First-principles data

crystal	space group	case	functional	result	measured
2H-SiC	P6_3mc	external pressure of 4 GPa	PBEsol	cell length a 3.058 Å; lattice parameter c 5.017 Å; D_calc 3.277 g/cm^3; mean nearest-neighbor separation 1.872 Å; d_min(C–first shell) 1.872 Å; first-shell C bond distance (max.) 1.885 Å	SiC (2H wurtzite, P63mc) at ambient pressure: density = 3.2 g/cm³ (single crystal, X-ray density, X-ray diffraction); SiC (α, wurtzite, P63mc) at ambient pressure: a = 3.081, c = 5.039 Å
AlBN2	Cm	-0.5% (001) biaxial strain	rev-vdW-DF2	cell length a 5.645 Å; cell parameter along the b axis 2.709 Å; lattice parameter c 4.857 Å; D_calc 3.029 g/cm^3; mean nearest-neighbor separation 1.589 Å; d_min(Al–first shell) 1.846 Å	-
rock-salt NbC	-	-0.8% (111) biaxial strain	PBEsol	cell length a 4.435 Å; D_calc 7.991 g/cm^3; mean nearest-neighbor separation 2.217 Å; d_min(Nb–first shell) 2.217 Å; first-shell Nb bond distance (max.) 2.217 Å; strain along the (111) plane normal 0.583 %	unstrained NbC (face-centred cubic, Fm-3m): density = 7.85 g/cm³ (theoretical density); unstrained NbC (γ, fcc (rock-salt), Fm-3m): a = 4.461 Å
AlSb	F-43m	external pressure of 2 GPa	PBEsol	cell length a 6.085 Å; D_calc 4.384 g/cm^3; mean nearest-neighbor separation 2.635 Å; d_min(Al–first shell) 2.635 Å; first-shell Al bond distance (max.) 2.635 Å; volume change -3.369 %	AlSb (sphalerite, F-43m) at ambient pressure: a = 6.136 Å (298 K); AlSb (zincblende, F-43m) at ambient pressure: density = 4.279 g/cm³